Calculated properties

[DD-PBE0 on HSE06 geometries] c-Si, defect pair of Zn on a lattice site and Zn on a lattice site, charge -1, spin 1/2, about C2h symmetry, nucleus: Si with 3 Si at 2.33 to 2.36 Å and 1 Zn at 2.38 Å, with the most spin, mean of 4 alike (remark: probably depends on the cell's size; the isotropic part lacks core polarization): isotropic HFCC of ²⁹Si = -30.6 MHz, anisotropic ²⁹Si hyperfine constant b (A∥ = a + 2b) = -11.6 MHz